Simulation summary

Compound  Space group  Theory  Result
thiogallate-type cadmium thioaluminate  -  r2SCAN  electron DOS mass mde 0.29 m₀; effective conduction band density of states (300 K) 4e+18 per cm³; energy difference between the first and second conduction bands 0.54 eV; hole effective mass 2.9 m₀; DOS effective mass m*_DOS (holes) 8.6 m₀; Nv at 300 K 6.3e+20 per cm³
Mn₅Al₂B₂  Cmce, No. 64  r2SCAN  electric field gradient (EFG) Vzz at aluminum nuclei 2.23 ×10²¹ V/m²; ηQ(Al) 0.85; absolute value of eQV_zz/h at the aluminum nucleus 7.90 MHz; highest zero-field quadrupole resonance frequency of the Al nuclei 2.14 MHz; electric field gradient (EFG) Vzz at boron nuclei 0.16 ×10²¹ V/m²; ηQ(B) 0.18
TlAgBaCl₆  P312, No. 149  r²SCAN + spin-orbit coupling  valence-band spin splitting Δv 7 meV; spin-splitting energy ΔE (CB) 0.00 meV
Mg₂GeBr₆  P-31m, No. 162  r²SCAN+rVV10  VB1–VB2 splitting 1.34 eV
Pd₆GaSe₂  I4mm, No. 107  r2SCAN  4p-projected electron count per Se site in the occupied bands 4.3; normalized first moment of the occupied Se 4p projected density of states about EF -4.37 eV
Mn₂CoSn  Imm2, No. 44  r2SCAN  N_3d(EF) of Mn in states/(eV·Mn atom) 0.52; N_3d(EF) of Co in states/(eV·Co atom) 0.51; N_5s(EF) of Sn in states/(eV·Sn atom) 0.052; N_5p(EF) of Sn in states/(eV·Sn atom) 0.24
UPu₂F₈  C2/m, No. 12  r²SCAN+U  worst-axis resistivity scaling figure of merit ρ0 × λ 321 ×10⁻¹⁶ Ω m²; spin polarization of the current 100 %
NaSr₃CoO₆  R-3c, No. 167  r²SCAN+U  valence-band hole effective mass within the ab plane 4.0 m₀; effective mass of holes in the c direction 3.0 m₀
Pr₉Ga₄  I4/m, No. 87  r2SCAN  real part of the dielectric constant at a wavelength of 633 nm -1.8; imaginary dielectric function ε2(633 nm) 23
Tl₂ScInBr₆  R-3, No. 148  r²SCAN+rVV10  formation energy per atom -1.28 eV per atom
K₄Np₃ZrS₈  R-3m, No. 166  r²SCAN+rVV10  modulus of the Np atomic spin moment with SO coupling 3.50 μB; modulus of the Zr atomic spin moment with SO coupling 0.38 μB
Cs₃TbEr₂S₆  C2/m, No. 12  r²SCAN+rVV10 shifted to the HSE06 gap  RI (long-wavelength limit) 2.18; clamped-ion dielectric permittivity ε(∞) 4.75; n(589 nm) 2.28; long-wavelength refractive-index anisotropy 0.053; birefringence value (Δn) at λ = 589 nm 0.066; Abbe no. 16